| formula | symmetry | theory | remark | ΔE_f [eV per atom] |
|---|---|---|---|---|
| tetragonal Co4LiGaGe2 | P4/mmm | LDA | doubtful: it includes the strain energy of another functional's geometry | -0.30 |
| HgZn6S7 | R3m | optB88-vdW | doubtful: it includes the strain energy of another functional's geometry | -0.87 |
| Hg4MnSe4Te | I-4 | HSE06 | - | -0.45 |
| GeSn2Se2Te | Fmm2 | BEEF-vdW | doubtful: it includes the strain energy of another functional's geometry | -0.28 |
| AgMnTiSe4 | Imma | HSE06 | doubtful: it includes the strain energy of another functional's geometry | -0.78 |
| tetragonal MoAg7 | I4/mmm | PBEsol | not the ground state | 0.38 |
| tetragonal FePt8 | I4/mmm | SOGGA | - | -0.11 |
| tetragonal CrFe5Cu2 | I4/mmm | r2SCAN | doubtful | 0.15 |